Simulation summary

- cubic RuAl (space group Pm-3m, #221), freestanding (111) thin film (t = 1.12 nm), 13 atomic layers, both faces Al-terminated, with 6.5 O atoms/nm² adsorbed in an ordered layer on the top face: RPBE on rescaled r2SCAN geometries density of states at the Fermi level (per atom of the conductor) 0.942 states/(eV atom)
- trigonal Ta2N (space group P-3m1, #164), freestanding (0001) thin film (t = 0.98 nm), 6 atomic layers, both faces Ta-terminated and cut 1.26 Å above the next N layer: r2SCAN density of states at the Fermi level 0.373 states/(eV atom)
- cubic W (space group Im-3m, #229), randomly distributed Ir_W substitutional defects, 3.0 per 100 lattice sites: r2SCAN on PBEsol geometries density of states at the Fermi level 0.52 states/(eV atom)
- cubic Rh (space group Fm-3m, #225), randomly distributed As_Rh substitutional defects, 12.0 per 100 lattice sites: PBEsol density of states at the Fermi level 1.2 states/(eV atom)